First-principles data

r²SCAN+D3(BJ) gives wurtzite HgS (P6_3mc) an energy relative to the zinc blende structure of 1.95 meV/atom.
RPA@r²SCAN predicts that BP (P6_3/mmc) has an energy relative to the zinc blende structure of 1356 meV/atom.
PBEsol gives wurtzite AlAs (P63mc) an energy relative to the zinc blende structure of 4.92 meV/atom.
WC gives GaAs (P6_3/mmc) (remark: doubtful: it includes the strain energy of another functional's geometry) an energy relative to the zinc blende structure of 300.6 meV/atom.
r2SCAN gives SiGe (Pmma) an energy relative to the zinc blende structure of -3.49 meV/atom.
rev-vdW-DF2 gives wurtzite BeSe an energy relative to the zinc blende structure of 7.42 meV/atom.
HISS predicts that GaSb (R-3m) (remark: doubtful: it includes the strain energy of another functional's geometry) has an energy relative to the zinc blende structure of 97.97 meV/atom.
GFN1-xTB (tight binding) predicts that wurtzite BeTe has an energy relative to the zinc blende structure of 5.83 meV/atom.
SCAN gives GaP (P4_2/mnm) (remark: doubtful: it includes the strain energy of another functional's geometry) an energy relative to the zinc blende structure of 91.01 meV/atom.